DFT results

Task: estimate the r2SCAN+rVV10 result for CuMoTeO6 (space group #113).
Answer: dE_g/dP -6.5 meV/GPa, computed bandgap volume deformation potential α_V 0.42 eV, computed V(∂E_g^dir/∂V) 0.28 eV, slope of ln(magnetic moment) vs. ln(volume) 0.03 and bulk modulus under hydrostatic loading 65.0 GPa

Q: What does r2SCAN+rVV10 give for C10H12ClN3O (space group P-1)?
A: The dE_g/dP is -61.6 meV/GPa, the computed bandgap volume deformation potential α_V is 0.86 eV and the bulk modulus under hydrostatic loading is 14.0 GPa.

Q: What does r2SCAN+rVV10 give for AuC3NH5Cl (space group P21/m)?
A: The dE_g/dP is -248 meV/GPa, the computed bandgap volume deformation potential α_V is 3.10 eV, the computed V(∂E_g^dir/∂V) is 2.67 eV and the bulk modulus under hydrostatic loading is 12.5 GPa.

Q: What does r2SCAN give for 2H-AgInO2?
A: The dE_g/dP is 17.2 meV/GPa, the computed bandgap volume deformation potential α_V is -2.10 eV, the computed V(∂E_g^dir/∂V) is -3.08 eV and the bulk modulus under hydrostatic loading is 123 GPa.

Task: estimate the r2SCAN+rVV10 result for CuTaS3 (space group #11).
Answer: dE_g/dP -39.5 meV/GPa, computed bandgap volume deformation potential α_V 1.27 eV, computed V(∂E_g^dir/∂V) 0.69 eV and bulk modulus under hydrostatic loading 32.2 GPa

Task: estimate the r2SCAN result for Cs2SnF6 (space group P-3m1).
Answer: dE_g/dP 89.9 meV/GPa, computed bandgap volume deformation potential α_V -2.21 eV, computed V(∂E_g^dir/∂V) -2.27 eV and bulk modulus under hydrostatic loading 24.6 GPa

Q: What does r2SCAN give for LaCuF6 (space group #166)?
A: The dE_g/dP is 6.9 meV/GPa, the computed bandgap volume deformation potential α_V is -0.78 eV, the computed V(∂E_g^dir/∂V) is -0.78 eV, the slope of ln(magnetic moment) vs. ln(volume) is 0.06 and the bulk modulus under hydrostatic loading is 114 GPa.

Task: estimate the r2SCAN result for KBrF6 (space group #166).
Answer: dE_g/dP -37.2 meV/GPa, computed bandgap volume deformation potential α_V 0.77 eV, computed V(∂E_g^dir/∂V) 0.80 eV and bulk modulus under hydrostatic loading 20.7 GPa

Task: estimate the r2SCAN+rVV10 result for cubic CsCdCl3 (space group #221).
Answer: dE_g/dP 47.4 meV/GPa, computed bandgap volume deformation potential α_V -1.82 eV, computed V(∂E_g^dir/∂V) -4.61 eV and bulk modulus under hydrostatic loading 38.5 GPa

Task: estimate the r2SCAN result for Tb(SeO3)Cl (space group #62) (remark: 4f levels left out).
Answer: dE_g/dP -52.2 meV/GPa, computed bandgap volume deformation potential α_V 1.73 eV and bulk modulus under hydrostatic loading 33.1 GPa

Task: estimate the r2SCAN result for Mg5(BO3)3F (space group #62).
Answer: dE_g/dP 68.3 meV/GPa, computed bandgap volume deformation potential α_V -8.98 eV, computed V(∂E_g^dir/∂V) -8.58 eV and bulk modulus under hydrostatic loading 132 GPa

Q: What does r2SCAN+rVV10 give for C24H18CuN2O8 (space group #2)?
A: The dE_g/dP is 17.9 meV/GPa, the computed bandgap volume deformation potential α_V is -0.21 eV, the computed V(∂E_g^dir/∂V) is -0.16 eV and the bulk modulus under hydrostatic loading is 11.9 GPa.

Q: What does r2SCAN+rVV10 give for AsTeS3 (space group P21/c)?
A: The dE_g/dP is -252 meV/GPa, the computed bandgap volume deformation potential α_V is 3.99 eV, the computed V(∂E_g^dir/∂V) is 3.99 eV and the bulk modulus under hydrostatic loading is 15.8 GPa.

Q: What does r2SCAN+U give for pyrochlore Tm2Mn2O7 (remark: 4f levels left out; 4f moments left out)?
A: The dE_g/dP is 25.8 meV/GPa, the computed bandgap volume deformation potential α_V is -5.59 eV, the computed V(∂E_g^dir/∂V) is -6.16 eV, the slope of ln(magnetic moment) vs. ln(volume) is 0.59 and the bulk modulus under hydrostatic loading is 217 GPa.

Task: estimate the r2SCAN+U+rVV10 result for CsTiBr3 (space group C2/m).
Answer: dE_g/dP -76.6 meV/GPa, computed bandgap volume deformation potential α_V 1.41 eV, computed V(∂E_g^dir/∂V) 1.35 eV, slope of ln(magnetic moment) vs. ln(volume) 0.03 and bulk modulus under hydrostatic loading 18.4 GPa

Q: What does r2SCAN+rVV10 give for Ga2ZrF6 (space group C2/m)?
A: The dE_g/dP is 413 meV/GPa, the computed bandgap volume deformation potential α_V is -2.72 eV and the bulk modulus under hydrostatic loading is 6.6 GPa.

Q: What does r2SCAN give for SrGeIrO6 (space group #163)?
A: The dE_g/dP is -4.4 meV/GPa, the computed bandgap volume deformation potential α_V is 0.45 eV, the computed V(∂E_g^dir/∂V) is 0.11 eV, the slope of ln(magnetic moment) vs. ln(volume) is 0.05 and the bulk modulus under hydrostatic loading is 103 GPa.

Q: What does r2SCAN give for Y4Ge3S12 (space group #161)?
A: The dE_g/dP is -8.7 meV/GPa, the computed bandgap volume deformation potential α_V is 0.49 eV, the computed V(∂E_g^dir/∂V) is -0.37 eV and the bulk modulus under hydrostatic loading is 56.3 GPa.

Q: What does r2SCAN give for CsAlH5As3O12 (space group Cc)?
A: The dE_g/dP is 76.6 meV/GPa, the computed bandgap volume deformation potential α_V is -2.99 eV, the computed V(∂E_g^dir/∂V) is -2.99 eV and the bulk modulus under hydrostatic loading is 39.0 GPa.

Q: What does r2SCAN+U give for Ba2La2Mn4O11 (space group Cmmm)?
A: The dE_g/dP is -9.9 meV/GPa, the computed bandgap volume deformation potential α_V is 1.43 eV, the computed V(∂E_g^dir/∂V) is -0.35 eV, the slope of ln(magnetic moment) vs. ln(volume) is 0.21 and the bulk modulus under hydrostatic loading is 145 GPa.

Q: What does r2SCAN+U give for CuMg2Co3O8 (space group #160)?
A: The dE_g/dP is 0.8 meV/GPa, the computed bandgap volume deformation potential α_V is -0.15 eV, the computed V(∂E_g^dir/∂V) is 0.22 eV, the slope of ln(magnetic moment) vs. ln(volume) is 0.26 and the bulk modulus under hydrostatic loading is 193 GPa.

Q: What does r2SCAN+rVV10 give for Ba2MgSnS5 (space group #36)?
A: The dE_g/dP is -8.6 meV/GPa, the computed bandgap volume deformation potential α_V is 0.35 eV, the computed V(∂E_g^dir/∂V) is 0.35 eV and the bulk modulus under hydrostatic loading is 40.6 GPa.

Task: estimate the r2SCAN result for TiFeRuSn (space group #216).
Answer: dE_g/dP 23.3 meV/GPa, computed bandgap volume deformation potential α_V -4.12 eV, computed V(∂E_g^dir/∂V) -1.76 eV, slope of ln(magnetic moment) vs. ln(volume) 8.34 and bulk modulus under hydrostatic loading 177 GPa

Q: What does r2SCAN+rVV10 give for In5As3Se3 (space group Pmm2)?
A: The dE_g/dP is 44.5 meV/GPa, the computed bandgap volume deformation potential α_V is -1.71 eV, the computed V(∂E_g^dir/∂V) is -1.72 eV and the bulk modulus under hydrostatic loading is 38.4 GPa.